DFT results

According to DFT-LDA, TiSi (Cmmm) (+3.38% shear strain between [010] and [001]) has a lowest ω_opt(Γ) (< 0 if imaginary) of 133.8 cm^-1.